Calculated properties

LaAu3Ga3 (Pmmn) / r²SCAN / average Bader volume of La: 21.8 Å^3 / average Bader volume of Au: 23.6 Å^3 / average Bader volume of Ga: 15.1 Å^3